DFT results

Task: estimate the HSE result for B on Si's site next to N on Si's site in diamond cubic Si [Fd-3m] (charge -1, spin 1/2, about C3v symmetry, nucleus: Si with 4 Si at 2.35 to 2.36 Å, 8.13 Å from the atom with the most spin, mean of 3 alike) (remark: sensitive to the k-mesh).
Answer: Voronoi atomic spin population ρ 0.004 electrons, PAW-sphere s spin population of the atom 0.001 electrons and p-orbital spin population in the atom's PAW sphere 0.001 electrons